| Crystal | Symmetry | Case | Functional | Remark | Interatomic distance of the most elongated C-As neighbor pair at 11.6% strain in tension [angstrom] | Interatomic distance of the most elongated C-As neighbor pair at 11.9% strain in tension [angstrom] | Interatomic distance of the most elongated C-As neighbor pair at 12.5% strain in tension [angstrom] | Interatomic distance of the most elongated C-As neighbor pair at 15% strain in tension [angstrom] | Interatomic distance of the most elongated C-As neighbor pair at 17.5% strain in tension [angstrom] | Interatomic distance of the most elongated C-As neighbor pair at 20% strain in tension [angstrom] |
|---|---|---|---|---|---|---|---|---|---|---|
| gallium monoarsenide (GaAs) | F-43m | ordered C-for-Ga substitution (1 per 8 Ga sites), neutral Ga7CAs8 supercell, space group F-43m, uniaxial tension along [111], all other stress components relaxed | r²SCAN | the structure may change to another form before the highest stress; run without spin, though a magnetic state lies lower at the highest stress | 3.494 | 3.505 | 3.572 | 3.744 | 3.904 | 4.018 |